{"formula": "AcCuO2", "sg": "R-3m", "xc": "r2SCAN+rVV10", "volume [Å³ per atom]": 19.6}
{"formula": "CaBiFeB2O7", "sg": "Cmm2", "xc": "DFT-r2SCAN", "shear modulus [GPa]": 62, "Young's modulus [GPa]": 162}